Formula & Symmetry & System & Theory & Result \\
\hline
wurtzite InN & P63mc & interstitial Ar & r²SCAN & Bader charge of the Ar atom (defect charge 0) -0.10 e \\
GaSb-I & - & substitutional Cu on the Ga site (Cu$_\text{Ga}$), q = -2 & r²SCAN & distance from Cu to Sb (the 4 nearest Sb) 2.52 Å; stretching force constant between Cu and Sb (the 4 nearest Sb) 4.4 eV/Å² \\